PbSiAs2 (R3m), -0.75% biaxial strain in the (0001) plane
functional: PBE+D3(BJ)
strain perpendicular to the (0001) plane: -0.034 %

In3PAsBi (Pm)
functional: DFT-PBE
density: 5.753 g/cc
average nearest-neighbor distance: 2.681 Å
cell parameter a: 7.775 Å
b-axis length: 4.453 Å
c lattice constant: 10.99 Å
β angle of the conventional unit cell: 90.31 degrees

W2S3Se (P-3m1), P-3m1 order with 20% unlike pairs
functional: PBE+D3(BJ)
ΔE relative to the P3m1 configuration: 0.909 meV/atom

HfTi2VO8 (P-4m2)
functional: optB88-vdW
density of states N(E) averaged over approximately E_F ± 0.4 eV: 0.252 states/eV per atom
spin polarization near E_F: 87.39 %
largest atomic spin magnetic moment: 0.904 Bohr magnetons